DFT results

We ran PET-OMat-S (machine-learned potential) on GaIn₅As₃Sb₃ [Pmm2] (+0.75% biaxial strain in the (100) plane) and found that its volume is 32.3 Å³ per atom. When Sn₂MoHfS₈ [C2/m] is calculated with DFT (LDA), the density of states within about 0.4 eV of the Fermi level is 0.460 states/eV per atom. When Ti6MoFe [I4/mmm] is calculated with AM05 (remark: doubtful: it includes the strain energy of another functional's geometry), the energy of formation is -0.08 eV per atom. We ran DFT-r2SCAN on Bi₂Ba₂O₇ [C2/m] and found that its volume is 21.7 Å³ per atom. When GdBi2O4Cl [P4/mmm] (-3% biaxial strain in the (001) plane, other dimensions held) is calculated with AM05+U, the largest spin moment on one atom is 6.856 μB. When Ge₂Zn₂SeTe₃ [P3m1] (on the lattice of Sn2Zn2SeTe3) is calculated with r²SCANh, the calculated smallest direct gap is 0.799 eV. When Mg2Hg2ZnSe5 [Imm2] is calculated with r²SCAN-L, the volume is 27.0 Å³ per atom. When Kr [Fm-3m] (at 6 GPa) is calculated with DFT-r2SCAN, the mean electron mass is 0.36 electron masses. Measurements on Kr (solid, Fm-3m) at ambient pressure find an electron mass of 0.5 m_e (from Wannier series of methyl iodide impurity, impurity absorption spectra). When Co₆RhRu₃ [P3m1] is calculated with DFT-r2SCAN, the net moment is 1.05 μB per atom. We ran DFT-r2SCAN on Sn₃VS₄Te₄ [C2] and found that its net moment is 0.10 μB per atom. We ran DFT-PBEsol on ordered SnS₀.₄Se₀.₆ [I4/mmm] and found that its volume is 25.3 Å³ per atom. We ran DFT-r2SCAN on Sn3Si [I-42d] and found that its density is 6.468 g/cm³, its mean distance to the nearest neighbour is 2.839 Å, its lattice constant a is 7.961 Å, its lattice constant c is 6.225 Å and its mean distance from the Si site to its 6 nearest neighbours is 2.872 Å. When CuAgPtCo [Pmm2] is calculated with HSE12s, the volume is 15.0 Å³ per atom. When AlCu₅Ni₆ [Immm] is calculated with EAM (force field), the bulk modulus is 124 GPa. We ran vdW-DF-cx on ordered AlP₀.₅As₀.₅ [Pmn2₁] (+2.4% uniaxial strain along [010], other dimensions held) and found that its mean electron mass is 0.32 electron masses. When C₂₄H₁₆F₄I₂N₂ [P-1] (-1.2% uniaxial strain along [010]) is calculated with r²SCAN+D3(BJ) (remark: doubtful: the cells may differ in a second way, such as a distortion that only some of them made, so their differences needn't come from the stated change), the hole mass (harmonic mean over directions) is 4.529 m_e. When Zr4Pd5In [P4/mmm] is calculated with DFT-PBEsol, the energy of formation is -0.60 eV per atom. We ran GW (G0W0@HSE06) on Ga4Al3NAs6 [R3m] and found that its calculated band gap is 0.64 eV. We ran CAM-B3LYP on C₁₀H₁₀F₆IN₂P [C2/m] and found that its calculated smallest direct gap is 7.790 eV. We ran DFT-PBEsol on Cd5ZnS3Se3 [P3m1] (-1.5% biaxial strain in the (10-10) plane) and found that its mean electron mass is 0.09 electron masses. We ran DFT-PBEsol on gamma titanium monoaluminide and found that its lowest optical phonon at the zone centre (negative if imaginary) is 271.8 cm⁻¹. We ran DFT-r2SCAN on Hg₃Mg₃Se₅Te [C2/m] and found that its density of states within about 0.4 eV of the Fermi level is 0.222 states/eV per atom. When AlCuNiIr [P4mm] is calculated with DFT-PBEsol, the energy of formation is -0.17 eV per atom. We ran r²SCAN+D3(BJ) on Al₂AuAgO₄ [C2] and found that its volume is 16.0 Å³ per atom.